Simulation summary

We ran r2SCAN molecular dynamics on one impact of a neutral 25 eV F atom on Si(100)-(2×1):Cl with one Cl per dimer Si atom (vertical incidence, aimed 0.1 Å from the highest Si, line passing 0.75 Å from an Cl at z = +1.9 Å and 0.10 Å from an Si at z = 0 (z up from the top), slab 0 K, depth below the host's top atom, negative above) (remark: one trajectory, not a mean) and found that its depth coordinate of the projectile at time 0.6 fs is -5.05 Å, its depth coordinate of the projectile at time 4.5 fs is -4.42 Å, its depth coordinate of the projectile at time 8.4 fs is -3.79 Å, its depth coordinate of the projectile at time 12.4 fs is -3.16 Å, its depth coordinate of the projectile at time 16.3 fs is -2.64 Å and its depth coordinate of the projectile at time 17.1 fs is -2.57 Å.